We ran r2SCAN-D4//ωB97X-D3(BJ) on the gas-phase dissociative ionization e⁻ + ZnMe(OSiMe3) → ZnMe + OSiMe3⁺ (rearranged) + 2 e⁻ (remark: not checked against measurements) and found that its thermochemical threshold E_th(0 K) is 10.57 eV.
We ran r2SCAN-D4//PBE0-D3(BJ) on the gas-phase reaction GaMe3(thf) → GaMe3 + THF (thf: tetrahydrofuran) (remark: this method missed its lab check) and found that its bond strength as the dissociation enthalpy at T = 298 K is 60.8 kJ/mol.
We ran r2SCAN-D4//PBE0-D3(BJ) on the gas-phase reaction InCl2(OEt) → InCl2(OH) + C2H4 (remark: not checked against measurements) and found that its H_TS − H_reactants at 298 K, single step is 222.0 kJ/mol.
When gaseous V(OMe)2⁻ (triplet, anion of: dimethoxovanadium) is calculated with ωB97X-D3(BJ), the ZPE is 2.226 eV.
When an interstitial Ba in organosilicate glass (SiCOH) with CH2 making up a quarter of the inter-silicon bridges (electron chemical potential at midgap) is calculated with DFT-r2SCAN (remark: not checked against measurements; the glass is a bond-switching model), the thermodynamically stable charge state is 2 e.
We ran DFT-PBEsol on random vacancies on the W sublattice of Al5W [P6322] (6.2 defects per 100 lattice sites, i.e. 38% of the W sublattice) and found that its root mean square deviation (RMSD) of atomic positions from the lattice sites is 0.06 Å and its largest principal strain against the perfect crystal at equal volume (in any cell, uncertain by up to 2 points) is 1.2 %.
We ran r2SCAN+rVV10//rev-vdW-DF2 on the SiF2I* → SiFI* + F* step on the Si-terminated PtSi(011) slab (axes b < a < c) (remark: not checked against measurements) and found that its energy change of the surface reaction, each species adsorbed on its own is -0.25 eV.
We ran vdW-DF-cx on the hcp Ru(0001) / one sheet of 2H-MoS2 / hcp Ru(0001) junction (layers from the bottom up, 4:3:4 surface unit cells, at most 1% strain, close-packed rows turned 30° then 30° layer by layer, zigzag rows for the sheet) (remark: the same calculation in r2SCAN missed its lab check; an idealized interface) and found that its work of adhesion (between the 2H-MoS2 and the upper Ru) is 1.88 J/m².
We ran RPBE//rev-vdW-DF2 on Ta(NH2)Cl2/ε-TaN(10-11) (N-terminated surface) (remark: the same calculation in rev-vdW-DF2 missed its lab check) and found that its formation energy ΔE_f with respect to solid tantalum and gaseous HCl, NH3 and H2 is -3.99 eV.
We ran transition-state theory on RPBE//r2SCAN+rVV10 on the reaction SiHCl(g) + H* → SiH2Cl* (insertion in a surface bond) at a surface Si atom on hydrogen-passivated silicon (111) surface (A_cell = 1.15 nm²) (remark: not checked against measurements) and found that its log10 reaction rate (s⁻¹ per free site, from the gas, 1 Torr, 400 °C) is 1.8, its log10 reaction rate (s⁻¹ per free site, from the gas, 1 Torr, 600 °C) is 1.8, its log10 reaction rate (s⁻¹ per free site, from the gas, 1 Torr, 800 °C) is 1.9 and its log10 reaction rate (s⁻¹ per free site, from the gas, 1 Torr, 1000 °C) is 1.9.
We ran scalar-relativistic PBE0 on a pair of neutral Zn and Pt atoms in vacuum (lowest-energy electronic solution found, classical scattering integral over the repulsive part of the pair potential, energy as E_CM) (remark: not checked against measurements) and found that its transport cross section at 100 eV is 4.53 Å², its transport cross section at 300 eV is 2.92 Å², its transport cross section at 1000 eV is 1.66 Å² and its transport cross section at 3000 eV is 0.937 Å².
We ran rev-vdW-DF2 on the reaction Ir(MeCp)(cod)* → Ir(cyclo[CCH2CH2CHCHCH2CH2CH])(MeCp)* + H* on Ir(111) precovered with 0.6 (MeCp) per nm² (1.61 nm² cell, cod: 1,5-cyclooctadiene) and found that its breaking C-H bond distance at the TS is 1.35 Å, its modulus of the imaginary harmonic frequency of the transition structure on a rigid slab is 213 cm^-1, its net charge on the adsorbate at the saddle point (Bader partitioning) is 0.05 e and its ZPE(TS) − ZPE(reactant state) is -0.23 eV.
We ran HSE06-D3(BJ)//r2SCAN+rVV10 on the etch step (*O)SiCl3 + HF(g) → *OH + SiCl3F(g) (HF breaking the last Si-O back bond; once the site has reacted with 1 HCl) on (0001)-oriented α-quartz (SiO2) with 9.7 × 10¹⁴ geminal surface hydroxyls per cm² (A_cell = 1.44 nm²) (remark: not checked against measurements) and found that its pre-reaction adsorption energy (negative = favorable) is -0.41 eV, its ΣE(isolated products) − ΣE(isolated reactants) is -0.37 eV, its ΔE_rxn from isolated reactants to adsorbed products (before desorption) is -0.87 eV and its energy required to desorb the volatile reaction product is 0.50 eV.
When a Zr-for-Zn substitution in wurtzite ZnO [P63mc] (defects of charge +2 at 1 × 10²⁰ cm⁻³, no scattering by free electrons or holes) is calculated with r2SCAN + T-matrix and Boltzmann transport (remark: this method missed its lab check on dopants that give free carriers; the defect's scattering is probably a little low; the change in the bonds probably reaches beyond the atoms calculated), the mean inverse phonon lifetime at 1.5 THz from defect-induced force-constant changes alone is 97 ns⁻¹, the mean inverse phonon lifetime at 2 THz from defect-induced force-constant changes alone is 39 ns⁻¹, the mean inverse phonon lifetime at 3 THz from defect-induced force-constant changes alone is 43 ns⁻¹ and the mean inverse phonon lifetime at 4 THz from defect-induced force-constant changes alone is 35 ns⁻¹.
We ran rev-vdW-DF2 on the reaction Rh(acac)3* + O* → Rh(acac)2* + CH3C(O)2CHC(CH3)O* on Rh(111) (acac: acetylacetonate) (remark: this method puts whole depositions too far uphill) and found that its energy change of the surface reaction, each species adsorbed on its own is -0.40 eV.
When gas-phase HCl activation by RhH(CO)3 through oxidative addition to yield RhH2Cl(CO)3 is calculated with transition-state theory with Eckart tunneling on CCSD(T)//ωB97X-D3(BJ) (remark: the same calculation in ωB97M-V missed its lab check on rates; may be far slower at low pressure; its basis overbinds saddles with such heavy atoms, so the barrier is probably too low), the log₁₀[k_∞(100 °C)/(cm³ molec⁻¹ s⁻¹)] is -19.5, the log₁₀[k_∞(200 °C)/(cm³ molec⁻¹ s⁻¹)] is -18.1, the log₁₀[k_∞(300 °C)/(cm³ molec⁻¹ s⁻¹)] is -17.2 and the log₁₀[k_∞(400 °C)/(cm³ molec⁻¹ s⁻¹)] is -16.5.
When the reaction [C4H9S]* + HfCl4 → Cl* + [C4H9S]HfCl3 at a full inhibitor layer of butanethiol (bound by BuSH → C4H9S* + ½ H2; 5.7 per nm²) on Ru (0001), bare (in-plane cell area 1.57 nm²) is calculated with r2SCAN+rVV10 (remark: not checked against measurements; from a constrained structure, not a true saddle; the top may be a constrained point on the way into the layer), the E_TS relative to the separated reactants is 1.92 eV.
When tetragonal (P42/nmc) HfO2 with Al on 6.25% of the cation sites and Nb on 6.25% of the cation sites (clamped to the polar phase's (001) plane at 0% biaxial strain, in its own lowest orientation, one quasi-random Hf28Al2Nb2O64 cell) is calculated with DFT-PBEsol (remark: not checked against measurements; the tetragonal cell is distorted, and is tetragonal only on average), the ε_∞ (mean) is 5.08.
We ran HSE06 on r2SCAN geometries on an O atom (bonded to 2 In and 2 Zn; 3.35 Å from the defect) at interstitial H (charge -1; as H on metal; nearest metals Ga at 1.7 Å, In at 1.9 Å, Zn at 2.7 Å, In at 3.1 Å and Zn at 3.2 Å) in amorphous indium gallium zinc oxide with an atomic ratio of In:Ga:Zn = 1:1:2 (remark: such values missed their lab check; a learned potential made the glass; usually not the lowest form at this charge) and found that its ¹⁷O NMR quadrupolar coupling parameter C_Q is -1.88 MHz.
When Se on O's site in InGaZnO4 [P2/m] (with its cations ordered, on the O site with 1 Ga + 3 In neighbours at a mean 2.15 Å, net spin 1 μB at charge +1 and 0 μB at charge 0, in a metastable form at charge +1) is calculated with DFT-HSE06 (remark: one charge is never the lowest (negative U); the carrier changes its orbital on the way; from an extrapolated curve; such barriers missed their lab check, and real ones can be far lower), the E_b,p (classical, CC diagram, q = 0 before capture) is 0.00 eV.
We ran ωB97M-V/SMD//B3LYP-D4 with no outer waters on aqueous-phase [Fe(C5H7O2)(H2O)4]2+ (octahedral, sextet, ligand bound by 2 carbonyl O; ligand, in any protonation state: acetylacetonate) and found that its lowest Wiberg bond order from Fe to the ligand's carbonyl O is 0.39, its highest Wiberg bond order from Fe to the ligand's carbonyl O is 0.42, its smallest Fe–O(water) Wiberg bond index (WBI) is 0.20 and its max Wiberg BO for Fe–aqua bonds is 0.23.
We ran PBEsol (partly with r2SCAN force constants) + T-matrix and Boltzmann transport on an Ag-for-Ga substitution in ZB GaAs (defects of charge -2 at 1 × 10²⁰ cm⁻³, no scattering by free electrons or holes) (remark: the same calculation in r2SCAN missed its lab check on dopants that give free carriers; the defect's scattering is probably a little low) and found that its k_L (T = 200 K) is 30.4 W/(m·K), its k_L (T = 400 K) is 16.5 W/(m·K) and its k_L (T = 600 K) is 11.3 W/(m·K).
When Mg2Rh5GeB2 [P4/mbm] (r2SCAN structure) is calculated with DFT-HSE06, the Sharvin conductance per unit area through the (001) plane is 0.316 ×10¹⁵ S/m², the Sharvin conductance per unit area through the (100) plane is 0.218 ×10¹⁵ S/m², the Sharvin conductance per unit area through the (110) plane is 0.218 ×10¹⁵ S/m², the Sharvin conductance per unit area through the (101) plane is 0.311 ×10¹⁵ S/m² and the Sharvin conductance per unit area through the (111) plane is 0.305 ×10¹⁵ S/m².
We ran r2SCAN + harmonic transition-state theory on V_O near the a-La2O3/a-SiO2 interface (1.8 Å into the amorphous La2O3 from interface 1, total charge 0, reaction: the O vacancy + H2 → 2 H on its cations) (remark: one path at one site in one model; the products have a lower arrangement; a lower spin state wasn't relaxed; only H's modes are counted, with one too many at the saddle; no tunnelling; not checked against measurements) and found that its k_H/k_D for the reverse reaction at 125 °C is 0.3 and its k_H/k_D for the reverse reaction at 400 °C is 0.5.
When interstitial La in a-Si:H with 10 at.% H (q = +1 e, averaged over the simulation cells) is calculated with HSE06 on r2SCAN geometries (remark: not checked against measurements; a learned potential made the glass; a saddle is unconfirmed; a lower path may be missing; may be too low, as a lower state was found), the activation barrier for moving 10 Å from the ground-state site is 2.71 eV.
When the reaction GaMe3 → GaMe2* + Me* (dissociative adsorption) on bare Mo(110) (1.12 nm² cell) is calculated with RPBE//r2SCAN+rVV10 (remark: not checked against measurements), the adsorption energy prior to reaction, negative for binding is -0.27 eV and the reaction energy relative to the separated reactants is -1.20 eV.
When the reaction GeOBr2(g) + e⁻ → GeOBr⁻(g) + Br(g) is calculated with ωB97M-V//ωB97X-D3(BJ) (remark: not checked against measurements), the thermochemical threshold E_th(0 K) is -0.97 eV.
We ran RPBE on rescaled r2SCAN geometries on an isolated 1.07 nm thick (100) slab of Cu [Fm-3m] (thickness: 6 atomic layers, top-side adsorbate: ordered O at 7.8 atoms/nm², temperature: 300 K, transport direction: [011]) (remark: not checked against measurements) and found that its width-normalized ballistic conductance at ΔE_F = -0.2 eV is 10.9 G₀/nm, its width-normalized ballistic conductance at ΔE_F = -0.1 eV is 11.2 G₀/nm, its width-normalized ballistic conductance at ΔE_F = +0.1 eV is 11.7 G₀/nm and its width-normalized ballistic conductance at ΔE_F = +0.2 eV is 10.6 G₀/nm.
When the aqueous equilibrium [GaF3(H2O)3] + F⁻ ⇌ [GaF4(H2O)2]⁻ + H2O is calculated with DLPNO-CCSD(T)/CBS//B3LYP-D4 plus ωB97M-V/SMD solvation with no outer waters (remark: the same calculation in ωB97M-V/SMD missed its lab check; the method's mean absolute error on like measurements is 9.5 log units), the log10 of the association constant at 25 °C is 15.7.
When the reaction AlH2(EtCp)* → AlH(EtCp)* + H* on Al-terminated RuAl(100) is calculated with r2SCAN+rVV10//rev-vdW-DF2 (remark: the same calculation in rev-vdW-DF2 missed its lab check), the activation energy from the adsorbed reactant is 1.29 eV and the transition-state energy referenced to the vapor-phase reactant is -1.56 eV.
We ran CCSD(T)//ωB97X-D3(BJ) on gaseous Mo(NCMe) (name: (acetonitrile)molybdenum) (remark: not checked against measurements) and found that its ionization energy without geometry relaxation is 7.15 eV, its first adiabatic ionization energy (cation relaxes to a rearranged structure) is 5.59 eV and its electron affinity (vertical) is 0.69 eV.
We ran HISS on an O vacancy near the interface of monoclinic-phase HfO2(001) on an amorphous SiO2 layer (2.2 Å into the amorphous SiO2 from interface 1, total charge 0, reaction: among the atoms of Si-Si + HF, a step that breaks Hf-F, O-Si, Si-F, Si-O and Si-H and forms Si-H and Si-F) (remark: one path at one site in one model; not checked against measurements) and found that its E_IS − E(site⁰) − E(HF, gas) is -3.79 eV and its E_FS relative to neutral site + HF(g) is -1.71 eV.